When a single Ir adatom on the Ag(110) surface is calculated with r2SCAN+rVV10 (remark: this method missed its lab check on barriers; the adatom is metastable, as it's lower once it enters or rearranges the surface; functionals disagree on its spin), the hopping diffusion barrier along the second easiest direction is 1.889 eV and the energy barrier for the exchange mechanism with a surface atom is 0.220 eV.
We ran r2SCAN+rVV10 on an isolated Na adatom on the bare GaN(10-10) surface (remark: this method missed its lab check on barriers) and found that its hopping diffusion barrier along the second easiest direction is 0.902 eV.
When a single Co adatom on the Co/Al(111) surface alloy with 25% Co in the top layer is calculated with GGA-PBEsol (remark: not checked against measurements; the search for paths was incomplete; a lower site may have been missed; the adatom is metastable, as it's lower once it enters or rearranges the surface; it may sink or react before it hops; the adatom is partly embedded, or the surface buckles under it; probably depends on the cell's size; the clean slab's structure differs between functionals; the added element's arrangement is assumed), the hopping diffusion barrier along the second easiest direction is 3.030 eV.
We ran rev-vdW-DF2 on an isolated P adatom on the bare InAs(110) surface (remark: the same calculation in r2SCAN+rVV10 missed its lab check on barriers; the adatom is metastable, as it's lower once it enters or rearranges the surface; it may sink or react before it hops) and found that its hopping diffusion barrier along the second easiest direction is 1.068 eV.